Calculated properties

clean (010) face of orthorhombic NiSi (Pnma, shortest axis b), surface Si atom (bonded to 4 Ni, and to S of the adsorbate; level with the adsorbate-free surface's top heavy atom) beside reacted EtSH (split into C2H5S (on Si) and H (on Si)), coverage 0.89 per nm² | RPBE ΔSCF on r2SCAN+rVV10 geometries (remark: its lab check passed, but had no case like this; the thin slab distorts; the surface is metastable, as it has a lower form; other products may be lower) | Si 2p3/2 binding energy (referenced to the Fermi level, calibrated to one measured line) 99.53 eV | Si 2p3/2 core-level shift with respect to the substrate line -0.14 eV
(OH + H)/Si(100)-(2×1) (one pair per dimer, all OH on one side of the row), surface Si atom (bonded to O and 3 Si; 2.6 Å below the adsorbate-free surface's top heavy atom) beside reacted H2O2 (split into 2 × OH (on Si)), coverage 0.85 per nm² | HSE06 ΔSCF on r2SCAN+rVV10 geometries (remark: other products may be lower) | Si 2p3/2 core-level binding energy (CLBE, from the surface's pre-adsorption vacuum level, aligned to one measured peak) 104.57 eV | Si 2p3/2 core-level shift with respect to the substrate line 0.89 eV